formula & symmetry & system & functional & remark & result \\
\hline
tetragonal K₃NiO₂ & P4₂/mnm, #136 & neutral vacancy on the potassium sublattice (12-fold site), periodic cell with 24 atoms & PBE0 & doubtful & calculated widest DOS gap near the Fermi level E_F 2.079 eV \\
MnFe6Ga & P-6m2 & neutral Fe vacancy (site 2 of 2), 24-atom cell, from the pure elements & MACE-MPA-0 (machine-learned potential) & - & energy of formation 1.43 eV \\
monoclinic In₇P₂Sb₅ & Cm, #8 & neutral vacancy on the phosphorus sublattice (site 1 of 2), periodic cell with 42 atoms & HSE06 & - & calculated electronic gap between occupied and empty levels 0.000 eV \\
rhombohedral AlAs₂Ga₄P₃(11-20) surface & R3m, #160 & 7.8 Å slab & HSE06 & - & calculated direct gap E_g,dir 2.256 eV \\
monoclinic C₃SiV₆ & P2₁/m, #11 & - & PBEsol & - & DOS near E_F (about ±0.4 eV) 0.628 states/eV per atom \\
monoclinic Ga₂STe & Cm, #8 & neutral gallium on the sulfur site (site 3 of 3), periodic cell with 36 atoms & r²SCAN+D3(BJ) & - & average displacement of first-nearest-neighbor atoms away from the defect site 0.021 Å; maximum atomic displacement in the host lattice 0.301 Å \\
Ba2Mg3Pt2 & C2/m & - & MACE-MPA-0 (machine-learned potential) & without LO-TO splitting & maximum zone-center phonon frequency (no LO-TO splitting) 266 cm^-1 \\
pyrite-type platinum dinitride & - & substitutional vanadium impurity at the platinum site, 1/8 substitution & r²SCAN+rVV10 & doubtful: it includes the strain energy of another functional's geometry & energy of substitution -1.22 eV \\
ZrSn4S4Se6 & P3m1 & neutral S vacancy (site 3 of 4), 45-atom cell & r²SCAN+D3(BJ) & - & average displacement of first-nearest-neighbor atoms away from the defect site 0.104 Å; maximum atomic displacement in the host lattice 0.613 Å \\
cubic AlY₃(311) surface & Pm-3m, #221 & 8.5 Å slab & HSE06 & - & calculated band-gap energy 0.00 eV \\
MoV₄ & - & (0001) film, thickness ≈ 9 Å, indexed as {111} in the underlying cubic cell & r²SCAN+SOC & - & workfunction 3.71 eV \\
tetragonal Mo₃Ti₅(110) surface & P4/mmm, #123 & 6.7 Å slab & LDA & doubtful: it includes the strain energy of another functional's geometry & γ_surf 2.42 J/m2 \\
trigonal AsIn₄N₂P & P3m1, #156 & neutral vacancy on the nitrogen sublattice (site 2 of 2), supercell size: 32 atoms, reference: pure elements & r2SCAN & - & energy of formation 0.80 eV \\
Al5PSb4 & R3m & - & AM05 & - & calculated widest DOS gap near the Fermi level E_F 0.334 eV; calculated electronic gap between occupied and empty levels 0.334 eV \\
IrCo & P-6m2 & (11-20) surface, 4.0 Å film & r²SCAN+rVV10 & doubtful: the cell isn't fully relaxed & total magnetic moment per atom 1.53 μB per atom \\
monoclinic As₂BRb₃ & C2/c, #15 & substitutional gallium impurity at the boron site, 25% Ga-doped & HSE06 & - & calculated widest DOS gap near the Fermi level E_F 1.811 eV; calculated electronic gap between occupied and empty levels 1.811 eV \\